Computed values

compound; space group; system; theory; remark; result
gaseous Ru(chd)(CO)3; -; name: tricarbonyl(1,3-cyclohexadiene)ruthenium; G0W0@ωB97X-D3(BJ)//ωB97X-D3(BJ); not checked against measurements; "binding energy of occupied level 7 (counted from the highest, with levels of like energy grouped) 12.1 eV; binding energy of occupied level 8 (counted from the highest, with levels of like energy grouped) 12.8 eV; binding energy of occupied level 9 (counted from the highest, with levels of like energy grouped) 13.9 eV; binding energy of occupied level 10 (counted from the highest, with levels of like energy grouped) 14.6 eV; binding energy of occupied level 11 (counted from the highest, with levels of like energy grouped) 15.1 eV; binding energy of occupied level 12 (counted from the highest, with levels of like energy grouped) 15.4 eV"
fluorinated wurtzite ZnO(10-10) (F coverage 11.9 nm⁻²); -; "O atom (in C5HF6O2; bonded to C, and to 2 Zn of the surface) of reacted hexafluoroacetylacetone (enol) (split into C5HF6O2 (on Zn) and H (on O)), coverage 0.75 per nm²"; PBEsol ΔSCF on r2SCAN+rVV10 geometries; "its lab check passed, but had no case like this; the surface is metastable, as it has a lower form; other products may be lower"; "core-level O 1s binding energy (from the vacuum level of the adsorbate-free surface, calibrated to one measured line) 538.49 eV; core-level O 1s binding-energy shift (relative to the substrate's own line) 1.30 eV"
a single Ga adatom on W(110); -; -; r2SCAN+rVV10; -; "distance to the nearest W atom (at the easiest hop's saddle) 2.56 Å; height above the clean surface's outermost atom (at the easiest hop's saddle) 2.11 Å; Bader charge (at the easiest hop's saddle) 0.00 e; magnitude of its Hirshfeld spin moment (at the easiest hop's saddle) 0.00 μB"
As dangling bond (back-bonds to one As, one Ga and one In) near Al2O3 on In0.5Ga0.5As(001) with an As-terminated surface; -; 1.4 Å into the In0.5Ga0.5As from interface 2, the lower As-terminated (001) face of In0.5Ga0.5As against Al2O3, total charge 0, reaction: among the atoms of As• + H2S, a step that forms As-S; LC-ωPBE; "one path at one site in one model; not checked against measurements"; energy of the final state relative to the neutral dangling bond alone and H2S in the gas -0.35 eV
the reaction O2* → 2 O* on Si/Ti-terminated C54-TiSi2(131) (axes a < b < c); -; -; RPBE//rev-vdW-DF2; not checked against measurements; reaction energy (each species adsorbed separately) -5.19 eV
wurtzite AlN; P63mc; Co on Al's site, charge 0, spin 2, about Cs symmetry, nucleus: Al with 4 N at 1.88 to 1.90 Å, 3.13 Å from the atom with the most spin, mean of 2 alike; DD-PBE0 on HSE06 geometries; -; "quadrupole coupling eQVzz/h of ²⁷Al 1.57 MHz; net spin on the atom (in its Voronoi cell) 0.007 electrons"
uncharged 180° domain wall in an SnS-type monolayer of Sn2STe (Sn and S above, Sn and Te below); -; started between two rows, two walls per 10 cells; PBEsol; "not checked against measurements; the wall may be at a saddle, and functionals differ widely"; "wall energy (negative if stripes are preferred) 27.90 meV/Å; wall width (from the steepest gradient between rows) 4.5 Å; peak polar displacement between the walls as a share of the uniform layer's 0.99"
magnesium oxide MgO; -; substitutional Li on the Mg site, charge +1, spin 1, about Cs symmetry, nucleus: O with 6 Mg at 2.08 to 2.14 Å, 2.95 Å from the atom with the most spin, mean of 2 alike; HSE06; HSE06, which gave the structure, may spread the hole too far; net p spin on the atom (in its PAW sphere) 0.037 electrons
gaseous MnCp2; -; name: bis(cyclopentadienyl)manganese; binary-encounter-Bethe (BEB) theory on Hartree-Fock orbitals with an ωB97M-V threshold; "not checked against measurements; its ionization threshold is unsure; a ground state's spin is unsure"; "electron-impact ionization rate coefficient (Maxwellian electrons, kT = 2 eV) 1.1e-15 m³/s; electron-impact ionization rate coefficient (Maxwellian electrons, kT = 3 eV) 6.8e-15 m³/s; electron-impact ionization rate coefficient (Maxwellian electrons, kT = 5 eV) 3.7e-14 m³/s; electron-impact ionization rate coefficient (Maxwellian electrons, kT = 10 eV) 1.7e-13 m³/s"
rutile GeO2; P42/mnm; C on O's site, charge -1, 1 unpaired electron, no free-carrier scattering, 1e20 defects/cm³, averaged over directions; r2SCAN + T-matrix and Boltzmann transport; "this method missed its lab check on dopants that give free carriers; the defect's scattering is probably a little low; leaves out scattering by the defect's spin or reorientation"; "reduction of the lattice thermal conductivity at 300 K 8.6 %; added thermal resistivity at 300 K 1.8 m K/kW"
bare (010) surface of NiSi (space group Pnma, b < a and b < c); -; "surface Ni atom (bonded to 4 Si, and to Hf of the adsorbate; 0.1 Å below the adsorbate-free surface's top heavy atom) beside intact adsorbed Hf(NMe2)4, coverage 0.44 per nm²"; r2SCAN+rVV10; "the thin slab distorts; the surface is metastable, as it has a lower form; partly dissociated, with a bond stretched by over 18%"; "shortest bond length Ni-Si 2.21 Å; longest bond length Ni-Si 2.34 Å; bond length Ni-Hf (to the adsorbate) 2.99 Å"
reaction Ru(acac)2(CO)2* → Ru(acac)(CO)2* + acac* on Al-terminated RuAl(100) precovered with 14.9 Al per nm²; -; 1.61 nm² cell, acac: acetylacetonate; RPBE//rev-vdW-DF2; "the layer is metastable; the clean surface was searched harder than the layer; DFT didn't follow the whole path; it binds differently on the clean surface"; energy of the transition state less that on the clean surface, both relative to the gas 1.95 eV
p(2×1)-O/Mo(110) with O at 0.5 ML in 3-fold hollow sites; -; one impact of a neutral 15 eV Ar atom, incident along the normal, aimed at a point 0.1 Å from the highest atom, which is O, on a line that passes 0.10 Å from O 1.1 Å above the top and 1.65 Å from Mo at the top, slab at 0 K, depths below the host's highest atom, negative above it; r2SCAN molecular dynamics; one trajectory, not a mean; "kinetic energy of the slab (at 94.7 fs) 4.51 eV; kinetic energy of the slab (at 115.7 fs) 4.27 eV; kinetic energy of the slab (at 136.7 fs) 3.64 eV; kinetic energy of the slab (at 157.7 fs) 5.85 eV; kinetic energy of the slab (at 200.3 fs) 6.45 eV; kinetic energy of the slab (at 284.2 fs) 4.45 eV"
an O vacancy with added H near the interface of orthorhombic Hf0.5Zr0.5O2(100) on amorphous Al2O3; -; 0.0 Å into the amorphous Al2O3 from interface 1; r²SCAN; "one site in one model; a lower structure may be missing; the passivant doesn't stay bonded at the defect; binding against interstitial H probably comes from the glass's unlike sites, not an attraction; its depth differs with its charge; not checked against measurements"; binding energy (positive if bound) relative to interstitial H 6.5 Å into the orthorhombic Hf0.5Zr0.5O2 (Fermi level at mid-gap of orthorhombic Hf0.5Zr0.5O2) 0.80 eV
gallium arsenide GaAs; -; As vacancy adjacent to substitutional B on the Ga site, net spin 0 μB at charge +3 and 1 μB at charge +2; HISS; "one charge is never the lowest (negative U); such values missed their lab check"; "relaxation energy (charge +3, from the geometry of charge +2) 0.43 eV; Huang Rhys factor (charge +3, from the geometry of charge +2) 31; effective phonon energy (charge +3, along the +3/+2 configuration coordinate) 13 meV; relaxation energy (charge +2, from the geometry of charge +3) 0.17 eV; Huang Rhys factor (charge +2, from the geometry of charge +3) 15; effective phonon energy (charge +2, along the +3/+2 configuration coordinate) 10 meV"
the reaction Ru(acac)2(CO)2* → Ru(acac)2(CO)* + CO* on Ru(0001) precovered with 5.7 CO per nm²; -; 1.59 nm² cell, acac: acetylacetonate; rev-vdW-DF2; "this method missed its lab check on clean surfaces' barriers; it binds differently on the clean surface"; energy of the transition state less that on the clean surface, both relative to the gas 0.17 eV